DFT results

| crystal | system | method | remark | lowest formation energy of an interfacial Cu vacancy (against bulk Cu) [eV] | lowest formation energy of an interfacial Cu interstitial (against bulk Cu) [eV] |
|---|---|---|---|---|---|
| coincidence interface of Cu(111) with C-terminated 3C-SiC(-1-1-1) | lattices matched 13:9 by surface cells, in-plane rotation 13.9°, SiC lattice strained to fit by -1.4% and -1.4% | r2SCAN | an idealized interface | 0.57 | 2.75 |